Compound & Symmetry & Method & Result \\
\hline
Pd$_{6}$Pt$_{2}$Ge & No. 2 & r2SCAN meta-GGA & small-sphere absorption in water over the 400–700 nm range 16 μm²/μm³; small-sphere absorption in water over the 700–1350 nm range 3.4 μm²/μm³ \\
PtCu$_{8}$Au$_{2}$ & No. 71 & r2SCAN meta-GGA & ΔH$_{f}$ 0.0 eV atom⁻¹ \\
La$_{3}$Ti$_{2}$O$_{4}$N$_{3}$ & No. 119 & r2SCAN meta-GGA & E_above_hull 30 meV per atom; cohesive energy E$_{c}$ 6.68 eV atom⁻¹; mass per unit volume 6.42 g cm⁻³ \\
ThSi2-type GdSi$_{2}$ & - & r2SCAN meta-GGA & DOS at E$_{F}$ 0.46 per eV per atom \\